First-principles data

La$_{2}$O$_{2}$(CN$_{2}$) (space group Fmmm) was studied in r²SCAN, where its average volume per atom equals 16.0 Å3/atom.
Th$_{2}$Hg (space group I4/mcm) was studied in PBE, where its crystal density equals 12.35 g/cm3, its energy relative to the most stable decomposition products equals 14 meV atom⁻¹, its cohesive energy per atom equals 4.40 eV atom⁻¹ and its total DOS at the Fermi energy equals 1.19 per eV per atom.
Within VASP (PBEsol), Cu2O, doped with 10^15.2 cm⁻³ N, grown at 450 °C with anion share 1 is found to have a log10 of the compensating charge density in cm⁻³ of 12.69.
LuYO2Cl2 (space group P4mm) was studied in r2SCAN+rVV10, where its enthalpy of formation equals -3.46 eV atom⁻¹.
Within PBE, the (110) Ca$_{2}$Pt surface (space group Pnnm) is found to have a surface formation energy of 0.56 J/m2.
GaAs:Be (N_Be = 10^18.85 cm⁻³, T$_{growth}$ = 800 °C, anion share = 0.5) was studied in VASP (PBEsol with hybrid band edges), where its log10 p (cm^-3) equals 18.85, its log10 of the compensating charge density in cm⁻³ equals 15.04 and its solute supersaturation Δμ equals -0.496 eV.
BaPt (space group Cmcm) was studied in r2SCAN+rVV10, where its enthalpy of formation equals -0.81 eV atom⁻¹.
the C center in a 400 nm layer of Ga$_{20}$In$_{16}$N$_{36}$ doped at 1·10¹⁷ cm⁻³ was studied in VASP (HSE06 on PBE+U geometries), where its defect level position above E$_{v}$ equals 0.9187 eV, its log₁₀ of the SRH-limited carrier lifetime equals -8.61 s and its base-10 logarithm of the dark current density equals -13.6 A/cm².
Within r²SCAN, La$_{2}$Pa$_{6}$As$_{7}$ (space group Fm$\bar{3}$m) is found to have an average volume per atom of 26.9 Å3/atom.
Sc$_{2}$O$_{2}$IBr (space group C2/m) was studied in HSE06+D3, where its net spin moment equals 0.00 μB/atom.
Within r²SCAN, KBaAg5Al5 (space group Amm2) is found to have an average volume per atom of 22.1 Å3/atom.
LaPd2Zn2 (space group I4/mmm) was studied in r²SCAN, where its average volume per atom equals 19.4 Å3/atom.
ZnTe:Li (N_Li = 10^17 cm⁻³, T$_{growth}$ = 800 °C, anion share = 0.4) was studied in VASP (PBEsol with hybrid band edges), where its log10 p (cm^-3) equals 16.89, its log10 of the compensating charge density in cm⁻³ equals 16.16, its log₁₀(solubility/cm⁻³) equals 20.68 and its solute supersaturation Δμ equals -0.709 eV.
Within r2SCAN+rVV10, Ra$_{3}$BiBO$_{3}$ (space group Pmn2$_{1}$) is found to have a calculated band gap of 1.29 eV.
Within r2SCAN+rVV10, Al2TeS2 (space group Cc) is found to have an average volume per atom of 24.6 Å3/atom.
{Ca$_{9}$Lu$_{3}$}[Al$_{8}$](Si$_{9}$Al$_{3}$)O$_{48}$ (dopant: Ce) was studied in ΔSCF with PBEsol, where its photon energy of the emitted light equals 2.521 eV.
Sc5Sn4O8F7 (space group P1) was studied in r2SCAN+rVV10, where its crystal density equals 4.55 g/cm3, its energy relative to the most stable decomposition products equals 104 meV atom⁻¹ and its cohesive energy per atom equals 5.83 eV atom⁻¹.
Measurements on CaV2O6 (C2/m) find a formation enthalpy of -2330 kJ/mol (298 K). CaV$_{2}$O$_{6}$ (space group C2/m) was studied in r²SCAN, where its enthalpy of formation equals -2.82 eV atom⁻¹.
Within VASP (HSE06 on PBE+U geometries), the Sr–As pair in the 25 nm Ga$_{20}$In$_{16}$N$_{36}$ layer is found to have a defect level position above E$_{v}$ of 1.140 eV, a log₁₀ of the SRH-limited carrier lifetime of -8.35 s and a log₁₀ η$_{int}$ at 10 A/cm² of -0.411 %.
Within r²SCAN, Y$_{5}$Ni$_{2}$Pb (space group Pmmn) is found to have a net spin moment of 0.00 μB/atom.
When MgB2 (P6/mmm) is measured, the band gap is 0 eV (a metal, no gap). Within r²SCAN, hexagonal MgB$_{2}$ is found to have a calculated band gap of 0.00 eV.
When PbI2 (P-3m1) is measured, the cohesive energy is 2.02 eV per atom (heats of formation). When PbI2 (hexagonal (brucite type), P-3m1) is measured, the density is 6.16 g/cm³. PbI$_{2}$ (space group P6$_{3}$/mmc) was studied in r2SCAN+rVV10, where its crystal density equals 6.14 g/cm3, its energy relative to the most stable decomposition products equals 81 meV atom⁻¹ and its cohesive energy per atom equals 2.65 eV atom⁻¹.
Ce$_{2}$N$_{2}$Te (space group I4/mmm) was studied in r2SCAN+rVV10, where its average volume per atom equals 20.1 Å3/atom.
Ca$_{2}$PBr (space group I4$_{1}$/amd) was studied in r²SCAN, where its crystal density equals 2.97 g/cm3 and its energy relative to the most stable decomposition products equals 25 meV atom⁻¹.
Within RPBE, Os/Ru(0001) (ε = −1%, T = 50 °C, p = 5 Pa) (remark: counted from water less hydrogen) is found to have a ΔE_O of 0.09 eV.
LiDyO2 (space group Pnma) (share: 50) was studied in HSE06 with 50% exact exchange (remark: 4f levels left out), where its HSE06 bandgap (50% HF exchange) equals 8.12 eV.
Au on Pd(100), at 342 K and 0.05 ML/s was studied in VASP (PBE), where its diffusion barrier on the terrace equals 0.601 eV, its activation barrier for downward interlayer transport equals 0.497 eV, its log₁₀ of the island density N in cm⁻² equals 12.53, its share of the seed surface remaining bare after 1 ML of growth equals 2.55 % and its atoms exchanged into the seed equals 0.0 %.
Ba(OH)2 (space group C2) (compare: structure) was studied in PBE against the same structure, where its energy with respect to the lower-energy polymorph reported for the trial (PBE) equals 14 meV atom⁻¹.
Within r²SCAN, RbCu5S3 (space group Aem2) (no spin) is found to have a calculated smallest direct band-gap energy E$_{g}$,dir of 0.42 eV.
Within our DFT code (r2SCAN), SnO:Na (N_Na = 10^18.8 cm⁻³, T$_{growth}$ = 700 °C, anion share = 1) is found to have a log10 p (cm^-3) of 19.38, an acceptor level above the valence band maximum of 0.0606 eV, a log10 of the compensating charge density in cm⁻³ of 12.96, a log₁₀(solubility/cm⁻³) of 20.13 and a solute supersaturation Δμ of -0.378 eV.
BiNaK2Br6 (space group P21/c) was studied in HSE06, where its calculated band gap equals 4.23 eV.
HfO2: the (−111) surface of monoclinic HfO2 with 2 Cl, 2 F and 2 H added, structure 93cb77 was studied in r²SCAN, where its energy difference ΔE with respect to the starting configuration equals -0.47 eV.